{"compound": "(110) Cu₂Os₅Hf₆Li₂Sb₆ surface", "space_group": "C2", "method": "r2SCAN", "remark": "may be polar", "surface energy [J/m2]": 1.6}
{"compound": "Cu₃LaCaSi", "space_group": "Cmmm", "method": "r2SCAN", "magnetic moment per atom [μ_B/atom]": 0.0}
{"compound": "(0001) Bi₂Rh surface", "space_group": "P31m", "system": "slab: large", "method": "the study of adsorption in BEEF-vdW (on RPBE's structures)", "BEEF-vdW ensemble spread in ΔE_ads(OH) [eV]": 0.22, "BEEF-vdW ensemble spread in ΔE_ads(OOH) [eV]": 0.35, "BEEF-vdW error estimate for the adsorption energy of OH relative to that of OOH [eV]": 0.17}
{"compound": "Ga₂Ta₄C₃", "space_group": "P6₃/mmc", "method": "r2SCAN", "shear modulus [GPa]": 133, "Young's modulus [GPa]": 331}
{"compound": "MnTiAs", "space_group": "Pnma", "method": "r2SCAN", "maximum local magnetic moment [μB]": 2.83, "μ0M [T]": 0.55, "magnitude of the spin polarisation of the Fermi-level density of states [%]": 49, "min(E_non-FM) − EFM [meV per magnetic atom]": 59}
{"compound": "(11-20) AgBa₃SbO₆ surface", "space_group": "R-3c", "method": "r2SCAN", "surface energy [J/m2]": 0.8}
{"compound": "(100) C₃AsN₃F₈ surface", "space_group": "C2/c", "method": "r2SCAN+rVV10", "surface energy [J/m2]": 0.1}
{"compound": "Mn₃La₂O₉", "space_group": "C2/m", "method": "r2SCAN", "compression modulus [GPa]": 196}
{"compound": "trechmannite (AgAsS₂)", "method": "r2SCAN+rVV10", "calculated bandgap energy [eV]": 0.4, "observed": "AgAsS2 (phase not stated): band gap 2.08 eV (295 K, indirect, polarization perpendicular to crystal axis, indirect absorption edge)"}
{"compound": "(100) Bi₆Cs₂O₃S₆Cl₂ surface", "space_group": "C2/m", "method": "r2SCAN", "surface energy [J/m2]": 0.1}
{"compound": "ZnCd₂MgS₄", "space_group": "I-4", "method": "the study of doping limits (r2SCAN+rVV10, against HSE06's band edges)", "p-type pinning level E_pin − E_VBM [eV]": 0.10, "n-type doping limit below the CBM [eV]": -0.30}
{"compound": "Cd₃S₂Cl₂", "space_group": "R-3m", "method": "r2SCAN+rVV10", "volume per atom [Å³ per atom]": 22}